{"formula": "Bi4Rh6Ca", "sg": "P-6m2", "xc": "r²SCAN", "bare conduction-electron plasma energy E_p [eV]": 2.85, "lowest bare plasma energy over all polarisations [eV]": 2.73, "lowest bulk plasmon energy [eV]": 15.89, "solar absorptivity of the opaque material [%]": 46, "daylight transmittance of a 10 nm film [%]": 22, "hyperbolic bandwidth [eV]": 0.00}